crystal  symmetry  functional  lightness (L*)  CIELAB a*  colour coordinate b*  chroma C*
cubic Sn2La6CO  Fm-3m  r2SCAN meta-GGA  73  -2  -1  3